Calculated properties

Calculations on the H-La pair (H_i–La_Hf) in m-HfO2 (net spin 1 μB at charge +1 and 0 μB at charge 0, in a metastable form at charge 0) with DD-r²SCAN (remark: such values missed their lab check) yield a vertical emission energy for recombination of a conduction band electron with the defect in charge state +1 of 3.94 eV.